Calculated properties

Crystal; Case; Method; Remark; Result
(101) surface of α-cristobalite SiO2 with 4.9 Q³ silanols/nm²; band of the Mo-H stretch of MoH bonded to three Cl and O (one mode per cell) at the reacting site after the step O-MoCl4* + SiH4 → O-MoHCl3* + SiH3Cl (earlier: MoCl5 binds at O-H and loses Cl as HCl), 1.6 nm² cell; PBEsol; the product may have lower forms; mean length of the stretching bonds 1.668 Å
amorphous oxide with a metal composition of In:Ga:Zn = 4:1:1; "O atom (bonded to 2 In and 1 Ga; 2.96 Å from the defect) at interstitial H (charge -1; as H on metal; nearest metals Zn at 1.8 Å, In at 1.8 Å, Zn at 3.2 Å, Ga at 3.4 Å and Ga at 3.7 Å)"; r2SCAN; "such values missed their lab check; a learned potential made the glass; usually not the lowest form at this charge; includes a lasting rearrangement of the glass"; "quadrupole coupling C_Q of ¹⁷O 5.94 MHz; field-gradient asymmetry η 0.30"
hydroxylated bixbyite In2O3(111), with 3.4 bridging OH per nm²; "surface O atom (bonded to H and In, and to Si of the adsorbate; 0.8 Å above the adsorbate-free surface's top heavy atom) beside the adsorbed product of the step O-H* + Si2Cl6 → O-Si(SiCl3)Cl2* + HCl (SiCl3 = trichlorosilyl), coverage 0.56 per nm²"; r2SCAN+rVV10; the product may have lower forms; "bond length O-H 0.97 Å; bond length O-In 2.21 Å; bond length O-Si (to the adsorbate) 1.83 Å"
monoclinic zirconium dioxide; complex of a Nb dopant on a Zr site and a Si dopant on a Zr site, in its lowest form at each charge; DD-r2SCAN; "the supercell may bias an open shell's anisotropy; not checked against measurements"; "lowest principal value of the elastic dipole (positive if it expands the crystal) (charge -1, Fermi level at the valence band top) -16.1 eV; middle principal value of the elastic dipole (positive if it expands the crystal) (charge -1, Fermi level at the valence band top) 5.3 eV; highest principal value of the elastic dipole (positive if it expands the crystal) (charge -1, Fermi level at the valence band top) 9.9 eV"
Al(CH3CH(CH2)CH3)(CH2CHCH2) adsorbed on Al-terminated Ni2Al3(10-11); -; rev-vdW-DF2; this method missed its lab check; formation energy (against Al(s), CH4(g) and H2(g)) 3.95 eV
amorphous oxide with a metal composition of In:Ga:Zn = 3:2:1; "In atom (bonded to 6 O; 3.21 Å from the defect) at interstitial H (charge +1; as a hydroxyl; nearest metals Ga at 2.4 Å, Zn at 2.7 Å, In at 2.7 Å, Ga at 2.8 Å and In at 3.2 Å)"; LAK on r2SCAN geometries; "such values missed their lab check, which had only other elements; a learned potential made the glass"; quadrupole coupling C_Q of ¹¹⁵In 331 MHz
β-silicon carbide; Ag dopant on a Si site, net spin 2 μB at charge +1 and 3 μB at charge 0; HISS; this method missed its lab check; "transition level above valence band (+1/0) 0.51 eV; transition level below conduction band (+1/0) 2.24 eV"
reaction Mo(Cp)* + H* → Mo* + CpH* on Mo/N-terminated β-Mo2N(001); -; harmonic transition-state theory on optB88-vdW//rev-vdW-DF2; "the same calculation in rev-vdW-DF2 missed its lab check on barriers; a lower minimum lies just before the saddle; only an estimate, as no saddle converged"; "log10 of the forward rate constant in s⁻¹ (200 °C, per site at unit coverages) -4.8; log10 of the forward rate constant in s⁻¹ (300 °C, per site at unit coverages) -1.8; log10 of the forward rate constant in s⁻¹ (400 °C, per site at unit coverages) 0.4"
bare Co(0001); ordered monolayer of the carboxylic acid C19H38O2 (R-COOH → RCOO* + ½ H2, R = octadecyl), 4.76 molecules per nm², 1 per cell; rev-vdW-DF2; not checked against measurements; "reaction energy per molecule (from the uncoated surface and the gas, negative if favourable) -2.48 eV; reaction energy per area (from the uncoated surface and the gas, negative if favourable) -11.8 eV/nm²; work function of the uncoated surface 5.23 eV"
step NH3* + Br* → NH2* + HBr* on the C54 TiSi2(131) surface terminated by Si/Ti (setting a < b < c); -; RPBE//rev-vdW-DF2; not checked against measurements; reaction energy (each species adsorbed separately) 1.86 eV
vapor-phase ligand metathesis of WO2Cl2 with BBr3 giving WO2BrCl and BBr2Cl; -; PBE0-D3(BJ)//ωB97X-D3(BJ); not checked against measurements; transition-state enthalpy at 298 K (relative to the separated reactants, singlet path, step 2 of 2) 16.9 kJ/mol
Ba-doped Pbcn Hf0.75Zr0.25O2 (3.12 cat.% Ba) with compensating O vacancies on 1.56% of O sites; stress-free, one quasi-random Hf23Zr8BaO63 cell; HSE06 on r2SCAN+rVV10 geometries; not checked against measurements; computed band gap (counting any defect levels) 5.55 eV
the reaction SiH3Cl* → SiH3* + Cl* on Co/Si-terminated CoSi(100) precovered with 4.3 PF3 per nm²; 1.17 nm² cell; RPBE//rev-vdW-DF2; "not checked against measurements; it may split as it lands"; reaction energy (each species adsorbed separately) 0.06 eV
monoclinic hafnia; complex of an In dopant on a Hf site and an interstitial Li atom, charge -1, spin 1/2, about C1 symmetry, nucleus: Hf with 7 O at 2.04 to 2.24 Å, 3.6 Å from the atom with the most spin; PBEsol on HSE06 geometries; this charge is never the stable one; net spin on the atom (in its Voronoi cell) 0.013 electrons
Al(CH3)3F* → Al(CH3)3* + F* on the Al-terminated D0₂₃ ZrAl3(110) surface; -; r2SCAN+rVV10//rev-vdW-DF2; this method puts whole depositions too far uphill; reaction energy (each species adsorbed separately) -0.32 eV
amorphous Ga-Zn mixed oxide with a molar Ga-to-Zn ratio of 5:1; "O atom (bonded to 3 Ga; to 4 Ga without the defect; 3.02 Å from the defect) at an O vacancy (charge 0; the missing O was bonded to 3 Ga and 1 Zn; nearest metals Ga at 1.4 Å, Ga at 1.8 Å, Zn at 2.6 Å, Ga at 2.8 Å and Ga at 3.5 Å)"; LAK on r2SCAN geometries; "such values missed their lab check; a learned potential made the glass; includes a lasting rearrangement of the glass"; quadrupole coupling C_Q of ¹⁷O 5.55 MHz